Calculated properties

When a free-standing 2D crystal of ScSbTe<sub>3</sub> (space group P2/m) (2 layers) is calculated with PBE+D3(BJ), the cleavage energy is 0.42 J/m².
We ran HSE06@PBE on a (11-20) slab of hexagonal yttrium oxide (space group P-3m1) (5.5 Å film) and found that its calculated smallest direct gap is 3.756 eV. Measurements on bulk Y2O3 (cubic, Ia-3) find a band gap of 5.6 eV.
We ran rev-vdW-DF2 on a sheet of CrPCl (space group P3m1) (4 layers) and found that its net moment is 0.67 μB per atom.
We ran PBEsol on substitutional Sn on the Ga site in Ir<sub>4</sub>In<sub>5</sub>Ga<sub>3</sub> (space group P-43m) (1 in 6) and found that its substitution energy is -0.05 eV.
When a neutral Ga-on-Al antisite (site 1 of 2) in Ga2AlAs3 (space group P1) (24-atom cell) is calculated with PBE0@PBE, the calculated widest gap near the Fermi level is 2.133 eV and the calculated gap between filled and empty levels is 2.133 eV.
We ran PBEsol on neutral antisite In on the Ga sublattice in IGZO (InGaZnO<sub>4</sub>) (space group R3m) (28-atom cell) and found that its mean outward shift of the defect site's first shell of neighbours is 0.128 Å and its largest shift of a host atom is 0.162 Å.
When a (100) slab of LaRu<sub>2</sub>Si<sub>2</sub> (space group I4/mmm) (6.3 Å film) is calculated with PBE, the work function is 4.14 eV.
When a (100) slab of La<sub>3</sub>Sc (space group Imm2) (7.2 Å film) is calculated with r²SCAN+D3(BJ)-ATM, the work function is 2.78 eV.
We ran PBE+D3(BJ) on the (100) surface of LiBeP (space group P4/nmm) (3.6 Å film) and found that its electron affinity is 2.26 eV.
We ran PBE on a neutral missing O atom in wurtzite zinc oxide (36-atom cell) and found that its mean outward shift of the defect site's first shell of neighbours is -0.185 Å and its largest shift of a host atom is 0.223 Å.
We ran HSE06@PBE on a (001)-oriented slab of zirconium silicate (ZrSiO<sub>4</sub>) (about 8 Å thick, with Se for the outermost O) and found that its electron affinity is 3.78 eV.
When a (001) slab of CoAl<sub>2</sub> (space group P2/m) (19.0 Å film) is calculated with LDA (remark: doubtful: it includes the strain energy of another functional's geometry), the surface energy is 2.01 J/m².
We ran WC on a (001) slab of fcc iridium (space group Fm-3m) (5.8 Å film) (remark: doubtful: it includes the strain energy of another functional's geometry) and found that its surface energy is 3.23 J/m².
We ran PBEsol on a (010) slab of SnGe<sub>3</sub>Se<sub>2</sub>Te<sub>2</sub> (space group Cm) (10.3 Å film) and found that its surface energy is 0.36 J/m².
When the (001) surface of anatase-type SnO2 (space group I41/amd) (15.6 Å film) is calculated with LAK, the electron affinity is 6.28 eV. Experiment gives SnO2 (P42/mnm) an electron affinity of 4.8 eV.
When Ga<sub>6</sub>As<sub>2</sub>PSb<sub>3</sub> (space group P31m) is calculated with PBEsol+D3(BJ), the density of states within about 0.4 eV of the Fermi level is 0.069 states/eV per atom.
When a (110) slab of Li<sub>3</sub>Cd (space group Fm-3m) (9.3 Å film) is calculated with PBEsol+D3 (remark: doubtful: it includes the strain energy of another functional's geometry), the surface energy is 0.84 J/m².
When a (001) slab of WMo<sub>6</sub> (space group C2/m) (5.2 Å film) is calculated with PBE, the surface energy is 3.13 J/m².
When the (110) surface of zinc-blende SiGe (space group F-43m) (5.9 Å film, hydrogen-capped) is calculated with HSE06, the electron affinity is 2.91 eV.
When a (110) film of MgIn (about 9 Å thick ({100} on the underlying cubic axes), with Ag for the outermost In) is calculated with PBEsol, the density of states within about 0.2 eV of the Fermi level is 0.381 states/eV per atom.
We ran MACE-MPA-0 (machine-learned potential) on SnGeSi<sub>10</sub> (space group Pm) and found that its volume is 21.8 Å³ per atom.
We ran MS2 on a (010) slab of TaVO<sub>5</sub> (space group P2<sub>1</sub>/m) (9.3 Å film) (remark: doubtful: it includes the strain energy of another functional's geometry) and found that its surface energy is 0.77 J/m².
When a (0001) slab of hcp nickel (18.4 Å film) is calculated with PBE, the net moment is 0.61 μB per atom.
When YScN<sub>2</sub> (space group P4/mmm) is calculated with r²SCAN+rVV10, the hole mass (harmonic mean over directions) is 0.363 m_e.
When neutral antisite Te on the Se sublattice in SnGeSeTe (space group R3m) (28-atom cell, from the pure elements) is calculated with PBE (remark: doubtful), the defect formation energy is 0.37 eV.
We ran B3LYP+D4 on MgZnO<sub>2</sub> (space group P3m1) and found that its calculated widest gap near the Fermi level is 3.923 eV and its calculated gap between filled and empty levels is 3.923 eV. In experiments on Mg0.5Zn0.5O (alloy), the band gap is 4.5 eV (film, metastable solid solution).
When a free-standing 2D crystal of Sc<sub>2</sub>Ge<sub>2</sub>S<sub>5</sub> is calculated with PBEsol, the lattice constant a is 3.726 Å and the height between the outermost atoms is 12.02 Å.
When a (11-20) slab of Co<sub>2</sub>Al (space group P-3m1) (5.9 Å film) is calculated with r2SCAN (remark: doubtful: it includes the strain energy of another functional's geometry), the surface energy is 2.29 J/m².
We ran LDA on a (110) slab of Fe<sub>2</sub>CoCu (space group Pmmm) (6.0 Å film) and found that its mean distance to the nearest neighbour is 2.391 Å, its distance between the film's outermost nuclei is 4.136 Å and its shortest distance between two atoms is 2.339 Å.
When substitutional Si on the Al site (site 2 of 2) in Ga<sub>6</sub>Al<sub>2</sub>TeSe<sub>7</sub> (space group P3m1) (16.7% Si) is calculated with PBE+D3(BJ) (remark: doubtful), the net spin moment of the cell is 0.490 μB and the largest spin moment on one atom is 0.068 μB.
We ran PW91 on substitutional Bi on the Ti site (site 2 of 2) in HfTi<sub>3</sub>O<sub>8</sub> (space group Immm) (1 in 9) (remark: doubtful) and found that its net spin moment of the cell is 0.333 μB and its largest spin moment on one atom is 0.066 μB.
We ran PBE on a free-standing 2D crystal of Hf<sub>4</sub>S<sub>4</sub>Te<sub>3</sub>Se (remark: doubtful) and found that its electron affinity is 4.84 eV.